Calculated properties

Within HSE06 + SOC, mobile holes (h⁺) in monoclinic MoO3 (space group Pc) is found to have a Seebeck coefficient at 300 K and a carrier concentration of 1e+18 cm⁻³ of 689 μV K⁻¹, a Seebeck coefficient at 300 K and a carrier concentration of 1e+19 cm⁻³ of 491 μV K⁻¹, a Seebeck coefficient at 300 K and a carrier concentration of 1e+20 cm⁻³ of 299 μV K⁻¹ and a Seebeck coefficient at 300 K and a carrier concentration of 1e+21 cm⁻³ of 144 μV K⁻¹. Mobile holes (h⁺) in monoclinic AgRh(SO4)2 (space group C2/m) was studied in HSE06 + SOC, where its Seebeck coefficient at 300 K and a carrier concentration of 1e+18 cm⁻³ equals 688 μV K⁻¹, its Seebeck coefficient at 300 K and a carrier concentration of 1e+19 cm⁻³ equals 490 μV K⁻¹, its Seebeck coefficient at 300 K and a carrier concentration of 1e+20 cm⁻³ equals 292 μV K⁻¹ and its Seebeck coefficient at 300 K and a carrier concentration of 1e+21 cm⁻³ equals 103 μV K⁻¹.